Calculated properties

Within TPSS, Ca2TiGeN4 (space group I-4, tetragonal) (remark: doubtful: it includes the strain energy of another functional's geometry) is found to have an energy of mixing from CaGeN2 and CaTiN2 in the I-42d structure of 33.12 meV/atom.